Calculations on C3H7N2O4PS (space group P21/c) with r2SCAN+rVV10 yield a number of 2p electrons per carbon atom in filled states of 2.6, a VBM-referenced center of mass of the occupied C 2p partial DOS of -5.46 eV, a number of 1s electrons per hydrogen atom in filled states of 0.5, a VBM-referenced center of mass of the occupied H 1s partial DOS of -7.77 eV, a number of 3p electrons per phosphorus atom in filled states of 1.1 and a VBM-referenced center of mass of the occupied P 3p partial DOS of -6.13 eV.
Calculations on Ca3DySb3 (space group No. 9) with r2SCAN+rVV10 yield a number of 5d electrons per dysprosium atom in filled states of 2.0, a number of 5s electrons per antimony atom in filled states of 1.7, a VBM-referenced center of mass of the occupied Sb 5s partial DOS of -8.93 eV, a number of 5p electrons per antimony atom in filled states of 4.6 and a VBM-referenced center of mass of the occupied Sb 5p partial DOS of -2.05 eV.
Calculations on Y2MgZrO6 (space group No. 14) with DFT-r2SCAN yield a number of 4d electrons per yttrium atom in filled states of 1.2, a VBM-referenced center of mass of the occupied Y 4d partial DOS of -2.18 eV, a number of 4d electrons per zirconium atom in filled states of 1.8, a VBM-referenced center of mass of the occupied Zr 4d partial DOS of -2.67 eV, a number of 2p electrons per oxygen atom in filled states of 5.0 and a VBM-referenced center of mass of the occupied O 2p partial DOS of -1.58 eV.
With DFT-r2SCAN, we obtain for TaCrIr2 (space group I4/mmm) a number of 5d electrons per tantalum atom in filled states of 3.9, an occupied Ta 5d band centre relative to EF of -3.45 eV, a number of 3d electrons per chromium atom in filled states of 4.9, an occupied Cr 3d band centre relative to EF of -2.39 eV, a number of 5d electrons per iridium atom in filled states of 7.9 and an occupied Ir 5d band centre relative to EF of -3.48 eV.
With DFT-r2SCAN, we obtain for TlAgNpS3 (space group No. 63) a number of 6s electrons per thallium atom in filled states of 1.9, a VBM-referenced center of mass of the occupied Tl 6s partial DOS of -4.39 eV, a number of 6p electrons per thallium atom in filled states of 0.9, a number of 4d electrons per silver atom in filled states of 9.7, a VBM-referenced center of mass of the occupied Ag 4d partial DOS of -3.88 eV and a number of 6d electrons per neptunium atom in filled states of 2.3.
With DFT-r2SCAN, we obtain for Sc2Zn5Ga (space group No. 63) a number of 4p electrons per gallium atom in filled states of 3.2 and an occupied Ga 4p band centre relative to EF of -2.33 eV.
Calculations on ZrPt9In2 (space group P4/mmm) with DFT-r2SCAN yield a number of 4d electrons per zirconium atom in filled states of 2.9, an occupied Zr 4d band centre relative to EF of -3.64 eV, a number of 5d electrons per platinum atom in filled states of 9.0, an occupied Pt 5d band centre relative to EF of -3.27 eV, a number of 5s electrons per indium atom in filled states of 1.2 and an occupied In 5s band centre relative to EF of -6.29 eV.
With r2SCAN+rVV10, we obtain for ThP2S6 (space group P42/m) a number of 6d electrons per thorium atom in filled states of 2.2, a number of 5f electrons per thorium atom in filled states of 0.6, a VBM-referenced center of mass of the occupied Th 5f partial DOS of -1.27 eV, a number of 3p electrons per phosphorus atom in filled states of 2.9, a number of 3p electrons per sulfur atom in filled states of 4.4 and a VBM-referenced center of mass of the occupied S 3p partial DOS of -2.05 eV.
With DFT-r2SCAN, we obtain for Na2USiO6 (space group No. 84) a number of 2p electrons per oxygen atom in filled states of 4.8 and a VBM-referenced center of mass of the occupied O 2p partial DOS of -2.23 eV.
With DFT-r2SCAN, we obtain for NbVW14 (space group Cmmm) a number of 4d electrons per niobium atom in filled states of 4.3, an occupied Nb 4d band centre relative to EF of -2.72 eV, a number of 3d electrons per vanadium atom in filled states of 3.8, an occupied V 3d band centre relative to EF of -1.87 eV, a number of 5d electrons per tungsten atom in filled states of 4.9 and an occupied W 5d band centre relative to EF of -3.01 eV.
Calculations on Ba3Zn2Ga4 (space group No. 187) with DFT-r2SCAN yield a number of 4p electrons per gallium atom in filled states of 2.8 and an occupied Ga 4p band centre relative to EF of -1.91 eV.
With r2SCAN+rVV10, we obtain for CdSnGeBr6 (space group No. 163) a number of 4d electrons per cadmium atom in filled states of 10, a VBM-referenced center of mass of the occupied Cd 4d partial DOS of -8.53 eV, a number of 5s electrons per tin atom in filled states of 1.9, a VBM-referenced center of mass of the occupied Sn 5s partial DOS of -5.55 eV, a number of 5p electrons per tin atom in filled states of 1.4 and a number of 4s electrons per germanium atom in filled states of 2.0.
With DFT-r2SCAN, we obtain for La2Cu4AsP3 (space group No. 115) a number of 5d electrons per lanthanum atom in filled states of 2.2, a number of 4f electrons per lanthanum atom in filled states of 0.3, an occupied La 4f band centre relative to EF of -2.33 eV, a number of 3d electrons per copper atom in filled states of 9.7, an occupied Cu 3d band centre relative to EF of -3.93 eV and a number of 4s electrons per arsenic atom in filled states of 1.6.
With DFT-r2SCAN, we obtain for Na2Pb2(CO3)3 (space group No. 38) a number of 2p electrons per oxygen atom in filled states of 4.8 and a VBM-referenced center of mass of the occupied O 2p partial DOS of -3.41 eV.
Calculations on C6H9N7O3 (space group P-1) with r2SCAN+rVV10 yield a number of 2p electrons per carbon atom in filled states of 2.4, a VBM-referenced center of mass of the occupied C 2p partial DOS of -5.42 eV, a number of 1s electrons per hydrogen atom in filled states of 0.6, a VBM-referenced center of mass of the occupied H 1s partial DOS of -5.40 eV, a number of 2p electrons per oxygen atom in filled states of 4.6 and a VBM-referenced center of mass of the occupied O 2p partial DOS of -3.66 eV.
With DFT-r2SCAN, we obtain for Y6Ni2Te (space group No. 71) a number of 5p electrons per tellurium atom in filled states of 4.4 and an occupied Te 5p band centre relative to EF of -4.60 eV.